Computed values

According to DFT (PBEsol), a sheet of SnPtS4 (+1.2% biaxial strain in its plane) has an ionization energy of 6.12 eV.

At the DFT (PBE) level, NaHSeO4 [P21/c] shows a m_e* of 0.67 mₑ.

According to DFT (PBE), PdRuSi2 [#11] (+1% biaxial strain in the (001) plane) has an E(ε) − E(0) of 2.516 meV atom⁻¹ and an avg. in-plane stress (+ = tension) of 2.868 GPa.

At the PET-OMAD-S (machine-learned potential) level, TaMo2CN2 [#187] shows a C44 of 195.4 GPa, a ν (Hill average) of 0.256, a v_L (polycrystal) of 7.332 km/s, a S-wave velocity of the polycrystalline material of 4.202 km/s and a Debye temperature derived from elastic moduli of 640.3 K.